{"compound": "PhSH adsorbed on hydroxylated monoclinic ZrO2(-111), with 4.5 bridging OH per nm²", "system": "non-dissociative adsorption, θ = 0.75 nm⁻²", "method": "r2SCAN+rVV10", "remark": "at best metastable, as a reacted form is lower in r2SCAN+rVV10", "shortest interfacial S-Zr bond, adsorbate S to substrate Zr [angstrom]": 2.92}